[LAK on r²SCAN geometries] amorphous In-Ga-Zn oxide (In:Ga:Zn = 5:1:3), O atom (bonded to 3 In and 1 Zn; to 4 In and 1 Zn without the defect; 3.33 Å from the defect) at an O vacancy holding two H (charge +2; as one H on metal and a hydroxyl; the missing O was bonded to 2 In and 2 Zn; nearest metals In at 1.9 Å, Zn at 2.1 Å, Zn at 2.2 Å, In at 2.6 Å and Zn at 3.7 Å) (remark: such values missed their lab check; a learned potential made the glass): electric quadrupole coupling constant C_Q of the O-17 nucleus = 2.84 MHz